DFT results

Compound, Case, Theory, Remark, "Log10 of the rate constant in cm³ molecule⁻¹ s⁻¹ (100 °C, high-pressure limit)", "Log10 of the rate constant in cm³ molecule⁻¹ s⁻¹ (200 °C, high-pressure limit)", "Log10 of the rate constant in cm³ molecule⁻¹ s⁻¹ (300 °C, high-pressure limit)", "Log10 of the rate constant in cm³ molecule⁻¹ s⁻¹ (400 °C, high-pressure limit)"
the gas-phase oxidative addition Ir(CH2CHCH2)(CO)3 + Si2H6 → Ir(CH2CHCH2)(SiH3)2(CO)3, -, transition-state theory with Eckart tunneling on PBE0-D3(BJ)//ωB97X-D3(BJ), "the same calculation in ωB97M-V missed its lab check on rates; part of the path wasn't followed, so the barrier may be higher; may be far slower at low pressure", -23.4, -21.5, -20.3, -19.4
gas-phase reaction SiCl3(CH2CH2CH3) + SiF(OSiH3)3 → SiFCl2(CH2CH2CH3) + SiCl(OSiH3)3, second reactant: a molecular model of a fluoride; surface modeled: silica, transition-state theory with Eckart tunneling on PBE0-D3(BJ)//ωB97X-D3(BJ), not checked against measurements, -40.3, -35.3, -32.0, -29.7
gas-phase reaction MoO2Br2 + SiH3OH → MoO(OSiH3)(OH)Br2, "second reactant: a molecular model of a lone silanol, in its smallest model; surface modeled: silica", transition-state theory with Eckart tunneling on ωB97M-V//ωB97X-D3(BJ), not checked against measurements, -24.2, -22.4, -21.1, -20.2
gas-phase reaction HfCl4 + cyclo[NHSiH2NHSiH2] → Hf(cyclo[NSiH2NHSiH2])Cl3 + HCl, second reactant: a molecular model of a silazane ring of two Si; surface modeled: silicon nitride, transition-state theory with Eckart tunneling on ωB97M-V//ωB97X-D3(BJ), not checked against measurements; a structure keeps a stray imaginary mode, -21.0, -19.6, -18.7, -18.1
gas-phase oxidative-addition pathway from Pt(CH3)2 + N2H4 to Pt(CH3)2(NH2)2, -, transition-state theory with Eckart tunneling on PBE0-D3(BJ)//ωB97X-D3(BJ), the same calculation in ωB97M-V missed its lab check on rates; spin-contaminated; may be far slower at low pressure, -22.1, -20.5, -19.3, -18.5
the gas-phase ligand exchange Co(tmeda)Cl2 + Si2H6 → CoH(tmeda)Cl + SiH3SiH2Cl, tmeda: tetramethylethylenediamine, transition-state theory with Eckart tunneling on r²SCAN-D4//ωB97X-D3(BJ), not checked against measurements, -28.1, -25.4, -23.6, -22.3
gas-phase reaction between WOCl4 and HCl yielding the addition product W(OH)Cl5, -, transition-state theory with Eckart tunneling on r²SCAN-D4//ωB97X-D3(BJ), not checked against measurements; may be far slower at low pressure, -22.5, -20.7, -19.4, -18.4
gas-phase formation of Ga(C2H5)2Cl and SiH2ClCH2CH3 from Ga(C2H5)3 and SiH2Cl2 via ligand exchange, -, transition-state theory with Eckart tunneling on ωB97M-V//ωB97X-D3(BJ), not checked against measurements, -27.5, -25.0, -23.3, -22.1
gas-phase reaction between MoO2Cl2 and NH3 yielding the addition product MoO(NH2)(OH)Cl2, -, transition-state theory with Eckart tunneling on PBE0-D3(BJ)//ωB97X-D3(BJ), not checked against measurements; may be far slower at low pressure, -25.9, -23.4, -21.6, -20.4
gas-phase ligand exchange RuCp2 + AlH3 → RuHCp + AlH2Cp, -, transition-state theory with Eckart tunneling on ωB97M-V//ωB97X-D3(BJ), "not checked against measurements; in ωB97M-V at 300 °C it's limited by the products' separation, so only an upper bound; one step's saddle wasn't found in DFT", -44.2, -36.0, -30.7, -26.9
gas-phase oxidative-addition pathway from PtCl2(CO)2 + HI to PtHCl2I(CO)2, -, transition-state theory with Eckart tunneling on PBE0-D3(BJ)//ωB97X-D3(BJ), the same calculation in ωB97M-V missed its lab check on rates; may be far slower at low pressure, -29.3, -25.9, -23.6, -22.0
reaction BCl3(g) + Si2Cl6(g) → BCl2SiCl3(g) + SiCl4(g), -, transition-state theory with Eckart tunneling on PBE0-D3(BJ)//ωB97X-D3(BJ), not checked against measurements, -47.6, -40.8, -36.3, -33.1
gas-phase reaction Mo(cyclo[CH2CHCHCHCHCHCH])(CO)2 + HOSiH2OSiH2OH → MoH(cyclo[CH2CHCHCHCHCHCH])(OSiH2OSiH2OH)(CO)2, second reactant: a molecular model of a pair of neighbouring silanols; surface modeled: silica, transition-state theory with Eckart tunneling on PW6B95-D3(BJ)//ωB97X-D3(BJ), "not checked against measurements; a proton relay through the neighboring OH wasn't searched, and can be far lower; overstated, as the saddle lies below the reactants", -16.0, -16.2, -16.3, -16.3
gas-phase reaction RuO4 + SiH(OSiH3)3 → RuO2(OSi(OSiH3)3)(OH), second reactant: a molecular model of a hydride; surface modeled: silica, transition-state theory with Eckart tunneling on PBE0-D3(BJ)//ωB97X-D3(BJ), not checked against measurements, -17.5, -16.8, -16.3, -15.9
gas-phase oxidative-addition pathway from Mo(CO)5 + SiH4 to MoH(SiH3)(CO)5, -, transition-state theory with Eckart tunneling on CCSD(T)//ωB97X-D3(BJ), "the same calculation in ωB97M-V missed its lab check on rates; a far lower saddle may exist; may be far slower at low pressure; its basis overbinds saddles with such heavy atoms, so the barrier is probably too low", -16.9, -16.0, -15.4, -14.9
the gas-phase ligand exchange Ru(CH3)Cp(CO)2 + BH3 → RuHCp(CO)2 + BH2CH3, -, transition-state theory with Eckart tunneling on PBE0-D3(BJ)//ωB97X-D3(BJ), not checked against measurements, -23.8, -21.6, -20.1, -19.1